Computed values

compound & space group & case & method & result \\
\hline
V5Pd & C2/m & (100) surface, 17.7 Å film & r2SCAN+D3(BJ) & workfunction 4.0 eV \\
triclinic As2 Bi1 Sb3 Y6 & No. 2 & neutral V_Y center (next to 2 As, 1 Bi and 3 Sb), 36-site supercell & LDA & density of states within about 0.4 eV of the Fermi energy 0.310 states/eV per atom \\
tetragonal Ag1 Ga1 Zn2 & No. 123 & - & PBEsol & formation enthalpy 0.0 eV atom⁻¹ \\
orthorhombic Au3 Cu1 Ga2 & No. 59 & - & r2SCAN & volume per atom 16 A^3/atom \\